First-principles data

Within r2SCAN, Na4InO2F3 (R-3m, no. 166) (remark: without LO-TO splitting) is found to have an ω_max(Γ) of 511 cm-1.